First-principles data

Within GFN1-xTB (tight binding), B1 aluminum arsenide (+1.5% (001) biaxial strain) is found to have a strain energy per atom of 5.311 meV atom⁻¹ and a mean in-plane normal stress in the tension-positive convention of 3.045 GPa.